First-principles data

Formula  System  Method  Remark  Result
the reaction Ir(EtCp)(cod)* + O* → Ir(cod)* + cyclo[C(CH2CH3)(O)CHCHCHCH]* on Ir(100)  cod: 1,5-cyclooctadiene  harmonic transition-state theory on rev-vdW-DF2  this method missed its lab check on barriers; the path may rise further; only an estimate, as no saddle converged  log10 of the forward rate constant in s⁻¹ (200 °C, per site at unit coverages) 8.3; log10 of the forward rate constant in s⁻¹ (300 °C, per site at unit coverages) 9.0; log10 of the forward rate constant in s⁻¹ (400 °C, per site at unit coverages) 9.5; log10 of the backward rate constant in s⁻¹ (300 °C, per site at unit coverages) -18.5
the reaction W(C6H6)2* → W(C6H6)* + C6H6* on W(110)  -  harmonic transition-state theory on RPBE//rev-vdW-DF2  the path may rise further; only an estimate, as no saddle converged  log10 of the forward rate constant in s⁻¹ (200 °C) 3.9; log10 of the forward rate constant in s⁻¹ (300 °C) 5.2; log10 of the forward rate constant in s⁻¹ (400 °C) 6.2; log10 of the reaction probability per collision from the gas (300 °C) -10.3
the reaction Al(CH3)3* → Al(CH3)2* + CH3* on Al-terminated γ-TiAl(110) precovered with 8.8 CH3 per nm²  1.37 nm² cell  harmonic transition-state theory on r2SCAN+rVV10//rev-vdW-DF2  the same calculation in rev-vdW-DF2 missed its lab check on clean surfaces' barriers; the surface itself rearranges; an adsorbed state may be short-lived; it may split as it lands; the layer has a lower arrangement that the search missed; the saddle has no imaginary mode on a rigid slab; the layer rearranges into a higher form than its reference, and a lower one may exist; the search may have missed a lower arrangement of the layer; may include a further rebuilding of the surface; the layer is metastable; the slab's lower magnetic state isn't used; may be too fast, as any rise to the separated fragments isn't counted  log10 of the forward rate constant in s⁻¹ (200 °C) -7.6; log10 of the forward rate constant in s⁻¹ (300 °C) -4.8; log10 of the forward rate constant in s⁻¹ (400 °C) -2.8
reaction Cu(P(CH3)3)(acac)* → Cu(CH3C(O)CHC(CH2)O)(P(CH3)3)* + H* on Al-terminated θ-CuAl2(001) precovered with 5.5 CH3 per nm²  1.83 nm² cell, acac: acetylacetonate  harmonic transition-state theory on optB88-vdW//rev-vdW-DF2  the same calculation in rev-vdW-DF2 missed its lab check on clean surfaces' barriers; the surface itself rearranges; the layer rearranges into a higher form than its reference, and a lower one may exist; it may split as it lands; may be too fast, as any rise to the separated fragments isn't counted  log10 of the forward rate constant in s⁻¹ (200 °C) -1.7; log10 of the forward rate constant in s⁻¹ (300 °C) 0.9; log10 of the forward rate constant in s⁻¹ (400 °C) 2.7
the reaction Ru(Me-amd)2(CO)2* → Ru(CH3NC(CH3)NCH2)(Me-amd)(CO)2* + H* on Ru(0001) precovered with 4.4 C2H5 per nm²  1.59 nm² cell, Me-amd: N,N'-dimethylacetamidinate  harmonic transition-state theory on optB88-vdW//rev-vdW-DF2  the same calculation in rev-vdW-DF2 missed its lab check on clean surfaces' barriers; the layer rearranges into a higher form than its reference, and a lower one may exist; the search may have missed a lower arrangement of the layer; may be too fast, as any rise to the separated fragments isn't counted  log10 of the forward rate constant in s⁻¹ (200 °C) 8.1; log10 of the forward rate constant in s⁻¹ (300 °C) 9.0; log10 of the forward rate constant in s⁻¹ (400 °C) 9.7; log10 of the reaction probability per collision from the gas (300 °C, if the layer doesn't block it) 0.0
reaction AlH(dmap)* → AlH* + dmap* on Al/Cu-terminated η2-CuAl(001) (axes b < c < a)  dmap: 1-dimethylamino-2-propoxide  harmonic transition-state theory on rev-vdW-DF2  this method missed its lab check on barriers  log10 of the forward rate constant in s⁻¹ (200 °C) 0.6; log10 of the forward rate constant in s⁻¹ (300 °C) 2.7; log10 of the forward rate constant in s⁻¹ (400 °C) 4.2; log10 of the backward rate constant in s⁻¹ (300 °C, per site at unit coverages) 5.7
the reaction Ru(EtCp)2* → Ru(EtCp)* + (EtCp)* on Al-terminated RuAl(100) precovered with 14.9 Al per nm²  1.61 nm² cell  harmonic transition-state theory on RPBE//rev-vdW-DF2  the barrier may be too high, as the path starts above the reactants' lowest state; the layer is metastable; the path may rise further; only an estimate, as no saddle converged; may be too fast, as any rise to the separated fragments isn't counted; the reactant is unbound in this method, so this means little  log10 of the forward rate constant in s⁻¹ (200 °C) -12.4; log10 of the forward rate constant in s⁻¹ (300 °C) -7.9; log10 of the forward rate constant in s⁻¹ (400 °C) -4.8
SiBr2Cl2* → SiBrCl2* + Br* on Si-terminated HfSi(210) (b < c < a)  -  harmonic transition-state theory on rev-vdW-DF2  this method missed its lab check on barriers  log10 of the forward rate constant in s⁻¹ (200 °C) 11.1; log10 of the forward rate constant in s⁻¹ (300 °C) 11.4; log10 of the forward rate constant in s⁻¹ (400 °C) 11.6; log10 of the backward rate constant in s⁻¹ (300 °C, per site at unit coverages) -9.3; log10 of the reaction probability per collision from the gas (300 °C) 0.0